Calculated properties

Rh/Rh(100), supercell area of 1.16 nm² by r2SCAN+rVV10//rev-vdW-DF2 (remark: not checked against measurements) -> mean formation energy per adsorbate (0.9 per nm², against Rh(s)) 0.84 eV, mean formation energy per adsorbate (13.8 per nm², against Rh(s)) -0.01 eV, mean formation energy per adsorbate (17.2 per nm², against Rh(s)) 0.09 eV
an adlayer of Me-amd on Co/Si-terminated CoSi2(110), 1.62 nm² cell, Me-amd: N,N'-dimethylacetamidinate by r2SCAN+rVV10//rev-vdW-DF2 (remark: not checked against measurements; a forced packing, past saturation) -> mean formation energy per adsorbate (4.3 per nm², against CH4(g), NH3(g) and H2(g)) 4.26 eV, mean formation energy per adsorbate (4.9 per nm², against CH4(g), NH3(g) and H2(g)) 4.81 eV
adlayer of dmap on Ni/Si-terminated NiSi(010) (axes b < a < c), 1.16 nm² cell, dmap: 1-dimethylamino-2-propoxide by RPBE//rev-vdW-DF2 (remark: not checked against measurements; a wider cell binds a lone adsorbate more strongly) -> mean formation energy per adsorbate (0.9 per nm², against CH4(g), H2O(g), NH3(g) and H2(g)) 5.02 eV
CH-covered Al-terminated NiAl(100), supercell area of 1.0 nm² by rev-vdW-DF2 (remark: not checked against measurements; lies above a mixture of thinner and denser layers in rev-vdW-DF2) -> mean formation energy per adsorbate (6.0 per nm², against CH4(g) and H2(g)) 1.11 eV
adlayer of C2H5 on the Al-terminated (110) facet of ZrAl3 in the D0₂₃ structure, supercell area of 1.47 nm² by rev-vdW-DF2 (remark: not checked against measurements; the surface itself rearranges; may be far too high, as forms that rebuild the surface were set aside) -> mean formation energy per adsorbate (7.5 per nm², against CH4(g) and H2(g)) 1.32 eV
F/RuAl(110) adlayer system with atomic F on the mixed Al/Ru termination, supercell area of 1.01 nm² by r2SCAN+rVV10//rev-vdW-DF2 (remark: not checked against measurements; the slab's lower magnetic state isn't used) -> mean formation energy per adsorbate (1.0 per nm², against F2(g)) -3.72 eV, mean formation energy per adsorbate (3.9 per nm², against F2(g)) -3.79 eV, mean formation energy per adsorbate (5.9 per nm², against F2(g)) -3.83 eV, mean formation energy per adsorbate (7.9 per nm², against F2(g)) -3.77 eV, mean formation energy per adsorbate (9.9 per nm², against F2(g)) -3.80 eV
adlayer of iPr-amd on Al/Cu-terminated θ-CuAl2(101), 1.88 nm² cell, iPr-amd: N,N'-diisopropylacetamidinate by rev-vdW-DF2 (remark: not checked against measurements; the surface itself rearranges) -> mean formation energy per adsorbate (2.1 per nm², against CH4(g), NH3(g) and H2(g)) 5.65 eV
N/Ti5Si3(0001) adlayer system with atomic N on the mixed Si/Ti termination, supercell area of 1.44 nm² by rev-vdW-DF2 (remark: not checked against measurements; the surface itself rearranges; a forced packing, past saturation; the program warned about an electronic state) -> mean formation energy per adsorbate (20.1 per nm², against N2(g)) -1.40 eV
CHC-covered Al-terminated Ni2Al3(10-11), supercell area of 1.21 nm² by RPBE//rev-vdW-DF2 (remark: not checked against measurements; the surface itself rearranges; at best metastable in rev-vdW-DF2) -> mean formation energy per adsorbate (9.1 per nm², against CH4(g) and H2(g)) 4.22 eV, mean formation energy per adsorbate (10.8 per nm², against CH4(g) and H2(g)) 4.50 eV
adlayer of IrCp on Ir(100), supercell area of 1.86 nm² by r2SCAN+rVV10//rev-vdW-DF2 (remark: not checked against measurements; a forced packing, past saturation) -> mean formation energy per adsorbate (5.4 per nm², against Ir(s), CH4(g) and H2(g)) 6.34 eV
an adlayer of Al(CH3) on Al/Cu-terminated η2-CuAl(001) (axes b < c < a), 1.23 nm² cell by r2SCAN+rVV10//rev-vdW-DF2 (remark: not checked against measurements) -> mean formation energy per adsorbate (0.8 per nm², against Al(s), CH4(g) and H2(g)) 0.53 eV, mean formation energy per adsorbate (5.7 per nm², against Al(s), CH4(g) and H2(g)) 0.00 eV, mean formation energy per adsorbate (8.1 per nm², against Al(s), CH4(g) and H2(g)) 0.01 eV, mean formation energy per adsorbate (8.9 per nm², against Al(s), CH4(g) and H2(g)) 0.19 eV, mean formation energy per adsorbate (9.7 per nm², against Al(s), CH4(g) and H2(g)) 0.33 eV, mean formation energy per adsorbate (10.6 per nm², against Al(s), CH4(g) and H2(g)) 0.46 eV
adlayer of MeCp on Si-terminated HfSi(210) (axes b < c < a), supercell area of 2.14 nm² by RPBE//rev-vdW-DF2 (remark: not checked against measurements) -> mean formation energy per adsorbate (0.5 per nm², against CH4(g) and H2(g)) 6.64 eV, mean formation energy per adsorbate (0.9 per nm², against CH4(g) and H2(g)) 6.64 eV, mean formation energy per adsorbate (1.4 per nm², against CH4(g) and H2(g)) 6.68 eV, mean formation energy per adsorbate (1.9 per nm², against CH4(g) and H2(g)) 6.70 eV, mean formation energy per adsorbate (2.3 per nm², against CH4(g) and H2(g)) 7.01 eV, mean formation energy per adsorbate (2.8 per nm², against CH4(g) and H2(g)) 7.26 eV